intermetallic Co₅Pb [#65]
functional: MACE-MPA-0 (machine-learned potential)
bulk modulus: 157 GPa

TaMo15 [Pm-3m]
functional: HSE
bulk modulus: 286 GPa

Co₂C (dicobalt carbide) [#60]
functional: r²SCAN
bulk modulus: 291 GPa

intermetallic IrPd₃ [#221]
functional: r²SCAN
bulk modulus: 232 GPa

lithium ruthenium oxide Li₄RuO₄ [#87]
functional: GGA-PBEsol
bulk modulus: 76 GPa

intermetallic Fe₈RuNi [#156]
functional: PET-OMat-S (machine-learned potential)
bulk modulus: 146 GPa

intermetallic Co₃PtPdNi₇ [#69]
functional: EAM (force field)
bulk modulus: 186 GPa

Si₃As₄ [#215]
functional: r²SCAN
bulk modulus: 66 GPa

barium iron rhodium oxide BaFeRhO₆ [#149]
functional: GGA-PBEsol
remark: doubtful
bulk modulus: 100 GPa

ZnGeO₃ (zinc metagermanate) [#38]
functional: rigid-ion Morse (force field)
bulk modulus: 103 GPa

copper cadmium indium selenide Cu₂CdIn₂Se₅ [#8]
functional: GGA-PBEsol
bulk modulus: 60 GPa

cesium scandium telluride CsScTe₂ [#194], in the RbScTe₂ lattice
functional: GGA-PBEsol
bulk modulus: 41 GPa

Pd5AuP [P4/mmm]
functional: PET-MAD-S 1.6 (machine-learned potential)
bulk modulus: 161 GPa

Zn₆SSeTe₄ [#8]
functional: Stillinger-Weber (force field)
bulk modulus: 43 GPa

Cu7Ag [Fm-3m]
functional: HSE
bulk modulus: 122 GPa

Li₂HSbS₄ [#1]
functional: MACE-MPA-0 (machine-learned potential)
bulk modulus: 17 GPa